Simulation summary

Formula & Symmetry & Case & Method & Remark & Result \\
\hline
monoclinic Co3 Fe4 Ni3 & Pm & neutral vacant nickel site (next to 4 Co, 6 Fe and 2 Ni), calculated in a cell of 40 atoms & PBEsol & doubtful & N(E) within ~0.4 eV of E$_F$ 1.198 states/eV per atom; spin polarization near E$_F$ -8.90 %; total spin moment m$_s$ of the cell 40.88 μ_B; largest local spin magnetic moment μ$_{spin}$ 2.269 μ_B \\
rhombohedral Al7 As2 P5 & R3m & - & LDA & - & theoretical largest energy gap near the Fermi level 1.196 eV; theoretical highest occupied to lowest unoccupied eigenvalue gap 1.196 eV \\
TaRu3B & Pm-3m & neutral Ru-on-B antisite, 40-atom cell, from the pure elements & HSE06 & doubtful: it includes the strain energy of another functional's geometry & E$_f$ 7.53 eV \\
monoclinic Cl2 H4 Mn1 O2 & C2/m & - & r2SCAN & not the ground state & largest local spin magnetic moment μ$_{spin}$ 4.554 μ_B \\